With ωB97M-V/SMD//B3LYP-D4 with no outer waters and a literature proton hydration energy, we obtain for the reaction [Ti(OH)4(H2O)2] + H2PO2⁻ + H⁺ ⇌ [Ti(H2PO2)(OH)3(H2O)2] + H2O in aqueous solution (ligand, in any protonation state: hypophosphite) (remark: not checked against measurements, and ωB97M-V/SMD's mean absolute error on binding constants is 8.1 log units) a log_10 K (25 °C) of 10.0 and a standard Gibbs free energy of reaction at 25 °C of -57.3 kJ mol⁻¹.
With ωB97M-V/SMD//B3LYP-D4 with 12 explicit outer waters plus a DLPNO-CCSD(T) correction found without them, we obtain for the exchange reaction H2O2 + [AsO2(HO2)(OH)]⁻ ⇌ H2O + [AsO2(HO2)2]⁻ in aq. solution (ligand, in any protonation state: peroxide) (remark: not checked against measurements, and ωB97M-V/SMD's mean absolute error on binding constants is 1.8 log units) a log_10 K (25 °C) of -1.6.
With r²SCAN-D4/SMD//B3LYP-D4 with no outer waters, we obtain for complex formation in water (HF + [TiOF4]²⁻ → [TiF5(OH)]²⁻) (remark: not checked against measurements, and ωB97M-V/SMD's mean absolute error on binding constants is 8.1 log units) a log_10 K (25 °C) of 10.5.
With PBE0-D3(BJ)/SMD//B3LYP-D4 with no outer waters, we obtain for the binding of C2H2O4 to [MoO2(C2O4)(H2O)2] in water to give [MoO2(C2HO4)2(H2O)2] (ligand, in any protonation state: oxalate) (remark: not checked against measurements, and ωB97M-V/SMD's mean absolute error on binding constants is 8.1 log units) a log_10 K (25 °C) of -4.5.
With ωB97M-V/SMD//B3LYP-D4 with 12 explicit outer waters, we obtain for the exchange equilibrium [PtCl4(OH)2]^2- + Cl^- + H^+ <=> [PtCl5(OH)]^2- + H2O in aqueous medium (remark: not checked against measurements, and ωB97M-V/SMD's mean absolute error on binding constants is 1.8 log units) a log_10 K (25 °C) of 3.5 and a standard Gibbs free energy of reaction at 25 °C of -19.9 kJ mol⁻¹.
With r²SCAN-D4/SMD//B3LYP-D4 with no outer waters, we obtain for the aqueous equilibrium [WO4]²⁻ + C2H4O2 + H2O ⇌ [WO2(C2H3O2)(OH)3]²⁻ (ligand, in any protonation state: acetate) (remark: not checked against measurements, and ωB97M-V/SMD's mean absolute error on binding constants is 8.1 log units) a log_10 K (25 °C) of -1.5.
With LC-ωPBE-D3(BJ)/SMD//B3LYP-D4 with no outer waters, we obtain for the aqueous equilibrium [Hf(OH)2(H2O)6]²⁺ + C2H5NO2 ⇌ [Hf(C2H5NO2)(OH)2(H2O)3]²⁺ + 3 H2O (ligand, in any protonation state: glycinate) (remark: not checked against measurements, and ωB97M-V/SMD's mean absolute error on binding constants is 8.1 log units) a log_10 K (25 °C) of 9.9.
With ωB97M-V/SMD//B3LYP-D4 with 12 explicit outer waters plus a DLPNO-CCSD(T) correction found without them, we obtain for complex formation in water (C2H2O4 + [WO4]²⁻ → [WO2(C2O4)(OH)2]²⁻) (ligand, in any protonation state: oxalate) (remark: not checked against measurements, and ωB97M-V/SMD's mean absolute error on binding constants is 1.8 log units) a log_10 K (25 °C) of 11.0.
With PBE0-D3(BJ)/SMD//B3LYP-D4 with 12 explicit outer waters, we obtain for the reaction [Ge(OH)4] + C2H5NO2 ⇌ [Ge(C2H4NO2)(OH)3] + H2O in aqueous solution (ligand, in any protonation state: acetohydroxamate) (remark: not checked against measurements, and ωB97M-V/SMD's mean absolute error on binding constants is 1.8 log units) a log_10 K (25 °C) of 0.7.
With DLPNO-CCSD(T)/CBS//B3LYP-D4 plus ωB97M-V/SMD solvation with no outer waters, we obtain for the binding of HF to [Ge(OH)4] in water to give [GeF(OH)3(H2O)] (remark: not checked against measurements, and ωB97M-V/SMD's mean absolute error on binding constants is 8.1 log units) a log_10 K (25 °C) of 0.6.
Calculations on aqueous-phase ligand substitution ([MoO3(OH)]⁻ + Cl⁻ + H⁺ ⇄ [MoO3Cl]⁻ + H2O) with r²SCAN-D4/SMD//B3LYP-D4 with 12 explicit outer waters (remark: not checked against measurements, and ωB97M-V/SMD's mean absolute error on binding constants is 1.8 log units) yield a log_10 K (25 °C) of -6.7.
Calculations on the reaction [WOF4(H2O)] + HF ⇌ [WF5(OH)] + H2O in aqueous solution with DLPNO-CCSD(T)/CBS//B3LYP-D4 plus ωB97M-V/SMD solvation with no outer waters (remark: not checked against measurements, and ωB97M-V/SMD's mean absolute error on binding constants is 8.1 log units) yield a log_10 K (25 °C) of -15.4.
Calculations on [SiF3(OH)3]2- + HF = [SiF4(OH)2]2- + H2O (aqueous) with ωB97M-V/SMD//B3LYP-D4 with 12 explicit outer waters (remark: not checked against measurements, and ωB97M-V/SMD's mean absolute error on binding constants is 1.8 log units) yield a log_10 K (25 °C) of 6.6 and a standard Gibbs free energy of reaction at 25 °C of -37.7 kJ mol⁻¹.
With PBE0-D3(BJ)/SMD//B3LYP-D4 with no outer waters, we obtain for the reaction [MoO2F2(H2O)2] + HF ⇌ [MoOF3(OH)(H2O)] + H2O in aqueous solution (remark: not checked against measurements, and ωB97M-V/SMD's mean absolute error on binding constants is 8.1 log units) a log_10 K (25 °C) of -2.8.
With LC-ωPBE-D3(BJ)/SMD//B3LYP-D4 with no outer waters, we obtain for the exchange reaction HF + [SbF5(OH)]⁻ ⇌ H2O + [SbF6]⁻ in aq. solution (remark: not checked against measurements, and ωB97M-V/SMD's mean absolute error on binding constants is 8.1 log units) a log_10 K (25 °C) of 3.3.
Calculations on the aqueous equilibrium [Ge(OH)5]⁻ + C6H6O2 ⇌ [Ge(C6H4O2)(OH)3]⁻ + 2 H2O (ligand, in any protonation state: catecholate) with r²SCAN-D4/SMD//B3LYP-D4 with 12 explicit outer waters (remark: not checked against measurements, and ωB97M-V/SMD's mean absolute error on binding constants is 1.8 log units) yield a log_10 K (25 °C) of 6.3.